First-principles data

crystal; space group; system; theory; remark; activation energy for diffusion with a frozen-in vacancy concentration [eV]
Ta2AlC; P63/mmc; Bi migration by the vacancy mechanism, on Al's site, paired with a vacancy of Al; PBEsol on r²SCAN geometries; "the same calculation in r2SCAN missed its lab check; may not be converged with the cell's size"; 0.19
ruthenium monoaluminide (RuAl); Pm-3m; vacancy-mediated osmium diffusion, on the Al sublattice, in a pair with one Al vacancy; RPBE on r²SCAN geometries; "the same calculation in r2SCAN missed its lab check; an upper bound; a lower path may be missing; the vacancy wasn't relaxed in its final electronic state"; 3.41
Ni2Al3; P-3m1; Zr migration by the vacancy mechanism, on Al's site, paired with a vacancy of Al; DFT (r2SCAN); "this method missed its lab check; an upper bound"; 0.60
trimolybdenum silicide (Mo3Si); Pm-3n; vacancy-mediated zirconium diffusion, on the Mo sublattice, in a pair with one Mo vacancy; PBEsol on r²SCAN geometries; the same calculation in r2SCAN missed its lab check; 3.03
cobalt disilicide (CoSi2); Fm-3m; vacancy-mediated potassium diffusion, on the Si sublattice, in a pair with one Si vacancy; PBEsol on r²SCAN geometries; "the same calculation in r2SCAN missed its lab check; an upper bound"; -0.46
RuSi; Pm-3m; Be migration by the vacancy mechanism, on Si's site, paired with a vacancy of Si; DFT (r2SCAN); "this method missed its lab check; may not be converged with the cell's size"; 2.40
rhodium aluminide (RhAl); Pm-3m; vacancy-mediated osmium diffusion, on the Rh sublattice, in a pair with one Rh vacancy; optB86b-vdW on r²SCAN geometries; the same calculation in r2SCAN missed its lab check; 4.46
RuTi; Pm-3m; Be migration by the vacancy mechanism, on Ti's site, paired with a vacancy of Ti; PBEsol on r²SCAN geometries; "the same calculation in r2SCAN missed its lab check; may not be converged with the cell's size; an upper bound"; 3.14
ditantalum carbide (Ta2C); P-3m1; vacancy-mediated beryllium diffusion, on the Ta sublattice, in a pair with one Ta vacancy; optB86b-vdW on r²SCAN geometries; the same calculation in r2SCAN missed its lab check; 2.24
AuAl2; Fm-3m; Rh migration by the vacancy mechanism, on Al's site, paired with a vacancy of Al; RPBE on r²SCAN geometries; the same calculation in r2SCAN missed its lab check; 0.65
platinum dialuminide (PtAl2); Fm-3m; vacancy-mediated vanadium diffusion, on the Al sublattice, in a pair with one Al vacancy; RPBE on r²SCAN geometries; the same calculation in r2SCAN missed its lab check; 0.93
OsAl; Pm-3m; vacancy-mediated nickel diffusion, on the Al sublattice, in a pair with one Al vacancy; RPBE on r²SCAN geometries; "the same calculation in r2SCAN missed its lab check; an upper bound"; 3.44
tantalum(III) nitride (TaN); P-62m; vacancy-mediated tin diffusion, on the Ta sublattice, in a pair with one Ta vacancy; DFT (r2SCAN); "this method missed its lab check; may not be converged with the cell's size"; 4.86
HfN; Fm-3m; Fe migration by the vacancy mechanism, on N's site, paired with a vacancy of N; PBEsol on r²SCAN geometries; the same calculation in r2SCAN missed its lab check; 2.64
titanium disilicide (TiSi2); Fddd; vacancy-mediated iridium diffusion, begun from Ir on an Si site and an Si vacancy, lowest pair with Ir relocated to an Ti site, axis convention c > b > a; optB86b-vdW on r²SCAN geometries; the same calculation in r2SCAN missed its lab check; 0.11
moly disilicide (MoSi2); I4/mmm; vacancy-mediated iridium diffusion, starting from Ir_Si + V_Si, lowest-energy pair with Ir moved to the Mo site; RPBE on r²SCAN geometries; "the same calculation in r2SCAN missed its lab check; may not be converged with the cell's size; an upper bound"; 0.07
molybdenum hemicarbide (Mo2C); Pbcn; vacancy-mediated potassium diffusion, on the Mo site, paired with a V_Mo, axes a < c < b; RPBE on r²SCAN geometries; the same calculation in r2SCAN missed its lab check; 2.08